Computed values

With GGA-PBE, we obtain for ZrN(10-10) surface (space group P6₃/mmc, #194) (13.8 Å thin film) a D(E) averaged from about 0.2 eV below to about 0.2 eV above EF of 0.377 states/eV per atom. With HSE06@PBE, we obtain for a thin (10-11)-oriented layer of NaNbO₃ (approximately 9 Å thick) a theoretical lowest direct band-gap energy E_dir of 5.878 eV. With GGA-PBE, we obtain for Ta3Se2S2 (space group Cm) a theoretical Eg of 0.00 eV. Calculations on a neutral vacant sulfur site (site 3 of 4) in Zr₃PtS₄Te₄ (space group Pm, #6) (24 atoms per supercell, pure elements as reference) with r2SCAN+D3(BJ) yield a ΔEf of 4.16 eV. With GGA-PBE, we obtain for the (110) surface of zinc-blende InSb (space group F-43m) (11.7 Å film) a conduction band minimum below the vacuum level of 4.02 eV. When it is measured, the electron affinity is 4.59 eV (single crystal, (110) face, photoelectric threshold minus gap). With PBEsol+U, we obtain for CrF₂(010) surface (space group P2₁/c, #14) (9.3 Å thin film) a net magnetization of 1.33 μ_B/atom. With WC, we obtain for a bismuth substitutional on rhenium in a sheet of MoReS₄ (+1.6% in-plane biaxial strain, 25% Bi doping) a D(E) averaged from about 0.4 eV below to about 0.4 eV above EF of 0.175 states/eV per atom. Calculations on the (110) surface of MgMnN2 (space group I-42d) (8.0 Å film) with MACE-MPA-0 (machine-learned potential) yield an E_surf of 1.10 J/m2.